## Ba2PbZn3O6 in C2, monoclinic
GGA-PBEsol results
CBM effective mass: 0.61 m_0

## Na4Mg4Sb3P in Cm
r²SCAN results
CBM effective mass: 0.16 m_0

## Al2PAs in R3m
revPBE results
CBM effective mass: 0.33 m_0

## ordered Ge0.5Si0.5O2 in P321, trigonal
GGA-PBE results
CBM effective mass: 0.58 m_0